DFT results

| Crystal | Symmetry | Case | Theory | Remark | Result | experiment |
|---|---|---|---|---|---|---|
| As2 Ga5 P2 Sb1 | Cm | (001) plane strained biaxially by -3% | DFT (PBEsol) | - | hole mass (harmonic mean over directions) 0.233 m_e; energy relative to the unstrained cell 18.47 meV/atom; mean in-plane stress, positive in tension -4.382 GPa | - |
| Ca1 O6 Sr1 Ti2 | Pmm2 | (001)-plane biaxial strain: -1.5%, cell clamped out of plane | r2SCAN meta-GGA | doubtful | hole mass (harmonic mean over directions) 1.231 m_e | - |
| Au1 S2 Sb1 | C2/c | cell parameters taken from AgSbS₂ | r2SCAN meta-GGA | - | hole mass (harmonic mean over directions) 0.451 m_e | - |
| Cd3 Se2 Te2 Zn1 | Cm | -3% [001] uniaxial strain | DFT (PBE) | - | hole mass (harmonic mean over directions) 0.149 m_e; energy relative to the unstrained cell 3.927 meV/atom; uniaxial stress, positive in tension -1.262 GPa | - |
| Al1 Ga1 N6 Sc4 | C2 | cell parameters taken from Sc₄AlInN₆ | DFT-LDA | - | hole mass (harmonic mean over directions) 0.460 m_e | - |
| Cl4 Pb1 Sn1 | C2/m | - | WC | doubtful | hole mass (harmonic mean over directions) 3.363 m_e | - |
| Cd2 Mg1 Se4 Zn1 | Cm | - | r2SCAN meta-GGA | - | hole mass (harmonic mean over directions) 0.337 m_e | - |
| Ca3SiSe | Imma | -3% biaxial strain in the (001) plane, other dimensions held | r2SCAN meta-GGA | - | hole mass (harmonic mean over directions) 0.655 m_e; energy relative to the unstrained cell 13.28 meV/atom; mean in-plane stress, positive in tension -2.446 GPa | - |
| O6 Sn1 Sr2 Zr1 | P4/mcc | - | LAK | doubtful | hole mass (harmonic mean over directions) 2.082 m_e | - |
| Bi4 Br1 O4 P1 | C2/m | - | DFT (PBEsol) | doubtful: the gap is so narrow that the bands may be inverted | hole mass (harmonic mean over directions) 0.362 m_e | - |
| TiSi6C7 | R3m | +1.5% biaxial strain in the (0001) plane, other dimensions held | DFT (PBEsol) | - | hole mass (harmonic mean over directions) 3.237 m_e; energy relative to the unstrained cell 7.995 meV/atom; mean in-plane stress, positive in tension 7.818 GPa | - |
| Al2 As3 Ga1 | P3m1 | -1.6% [1-100] uniaxial strain | MS2 | - | hole mass (harmonic mean over directions) 0.215 m_e; energy relative to the unstrained cell 2.205 meV/atom; uniaxial stress, positive in tension -1.886 GPa | - |
| MgB2Cl8 | P-3m1 | on the lattice of MgB2Br8 | PBEsol+D3 | doubtful | hole mass (harmonic mean over directions) 5.834 m_e | - |
| Mo1 S2 Se2 W1 | Pm | - | GLLB-SC | - | hole mass (harmonic mean over directions) 0.780 m_e | - |
| O4 Sc1 Ta1 | Cmc2₁ | at a pressure of 5 GPa | r2SCAN meta-GGA | doubtful | hole mass (harmonic mean over directions) 2.467 m_e | - |
| Ba1 O6 Pb1 Zr2 | Amm2 | - | DFT (PBE) | - | hole mass (harmonic mean over directions) 1.624 m_e | - |
| Al2 Ga2 In1 N5 | R3m | (11-20) plane strained biaxially by -2.4% | DFT (PBEsol) | - | hole mass (harmonic mean over directions) 0.663 m_e; energy relative to the unstrained cell 16.72 meV/atom; mean in-plane stress, positive in tension -9.430 GPa | - |
| Ag1 As1 Cl6 Cs1 Rb1 | F-43m | cell parameters taken from CsRbAgSbCl₆ | DFT (PBEsol) | - | hole mass (harmonic mean over directions) 0.428 m_e | - |
| HgZn5Se6 | Pm | - | DFT-LDA | - | hole mass (harmonic mean over directions) 0.163 m_e | - |
| ZrHfSiO6 | P2 | at 0.5 GPa | optB88-vdW | doubtful | hole mass (harmonic mean over directions) 2.362 m_e | - |
| Ba2 O6 Sc1 Ta1 | P4/mmm | - | MS2 | - | hole mass (harmonic mean over directions) 1.630 m_e | - |
| Hf1 O6 Sr2 Ti1 | Pmm2 | (010) plane strained biaxially by +3% | DFT (PBE) | doubtful | hole mass (harmonic mean over directions) 1.400 m_e | - |
| La2 O2 Se1 | P-3m1 | -2% [0001] uniaxial strain | optB88-vdW | - | hole mass (harmonic mean over directions) 0.969 m_e | - |
| h-BN | P63/mmc | -3% uniaxial strain along [11-20], other dimensions held | GFN1-xTB (tight binding) | doubtful | hole mass (harmonic mean over directions) 1.216 m_e | - |
| As1 Li1 O3 | R-3c | (0001) plane strained biaxially by +1.5% | DFT (PBEsol) | doubtful | hole mass (harmonic mean over directions) 1.486 m_e | - |
| Se1 Sn1 | - | isolated sheet | DFT (PBE) | - | hole mass (harmonic mean over directions) 0.144 m_e | - |
| B2 N1 P1 | P-6m2 | - | DFT-LDA | - | hole mass (harmonic mean over directions) 0.095 m_e; shear modulus (Hill average) 52.41 GPa; Young's modulus (Hill average) 133.3 GPa; elastic constant C11 482.7 GPa; elastic constant C12 222.7 GPa | - |
| O8 Si1 Ti3 | Cmmm | +3.6% shear deformation between [010] and [100] | DFT (PBE) | - | hole mass (harmonic mean over directions) 2.744 m_e | - |
| ordered Sn₀.₂₅Ge₀.₇₅O₂ | Immm | -1.2% [010] uniaxial strain | DFT (PBEsol) | - | hole mass (harmonic mean over directions) 1.311 m_e; energy relative to the unstrained cell 1.912 meV/atom; uniaxial stress, positive in tension -4.599 GPa | - |
| berlinite (AlPO4) | P3121 | +1.5% uniaxial strain along [11-20] | DFT-LDA | doubtful | hole mass (harmonic mean over directions) 4.194 m_e | - |
| BaBi2Te4 | - | sheet | PBEsol+SOC | - | hole mass (harmonic mean over directions) 0.535 m_e | - |
| 6H-SiC | - | - | DFT (PBEsol) | - | hole mass (harmonic mean over directions) 0.613 m_e | hole mass 1 m_e (6H, p-type, Hall measurements) |